DFT results

compound, space group, system, functional, electron affinity [eV]
LaLuO3, P3m1, "(11-20) surface plane, film 5.6 angstroms in thickness", revPBE, 0.56